First-principles data

Formula & System & Method & Remark & Activation barrier from the adsorbed state [eV] & TS energy relative to separated reactants [eV] \\
\hline
amorphous HfO2 with 6.7 OH per nm² & reaction C8H11O2Si* + H2O → C8H12O3Si + H* at a full inhibitor layer of trimethoxy(phenyl)silane (bound by SiPh(OMe)3 + H* → SiC8H11O2* + CH4O; 2.5 per nm²), 1.19 nm² cell & rev-vdW-DF2//r2SCAN+rVV10 & r2SCAN+rVV10 missed its lab check on layers' densities and losses; a higher saddle may lie on the way; one patch of a glass that a learned potential made & 1.41 & 0.82 \\